Computed values

According to PBEsol on r2SCAN geometries, interstitial Sr in a-Si:H with 10 at.% H (charge +2, mean over cells) (remark: not checked against measurements; a learned potential made the glass; a lower path may be missing; a saddle is unconfirmed) has a barrier to migrate 10 Å from its lowest site of 2.57 eV.
According to HISS, near-interface Sn_Zn in an a-Al2O3/a-InGaZn4O7 stack (3.7 Å into the amorphous InGaZn4O7 from interface 2, at a site bonded to 5 O, Fermi level at the VBM of amorphous InGaZn4O7, against grey Sn and hcp Zn) (remark: one site in one model; a hybrid's energy for a metal is a doubtful reference; not checked against measurements) has a formation energy (charge +2) of -5.52 eV.
According to rev-vdW-DF2//r2SCAN+rVV10, the ligand transfer F* + Al(CH3)3 → CH3* + AlF(CH3)2, which hands CH3 to the added Zn atom (originally bonded to 5 F) on ZnF2(110) with a single ZnF2 unit added (1.65 nm² cell) (remark: r2SCAN+rVV10 missed its lab check on barriers; a surface atom is also pulled from its site; no saddle was found; the barrier from the intact adsorbed state is unknown) has an overall barrier (largest rise from any state to a later one, desorption included) of 1.73 eV.
At the r2SCAN molecular dynamics level, the recoil ejection of In from the surface of bare In0.5Ga0.5As(110) (kick along the outward normal to the In atom, which has 3 In-As bonds to the surface and lies 0.71 Å below the highest atom, 1.46 nm² cell at 0 K, one trajectory after a recoil of 6.059 eV) shows a gain in potential energy (at 147.81 fs) of 3.83 eV, a gain in potential energy (at 179.23 fs) of 4.27 eV, a gain in potential energy (at 208.63 fs) of 4.49 eV and a gain in potential energy (at 244.63 fs) of 4.50 eV.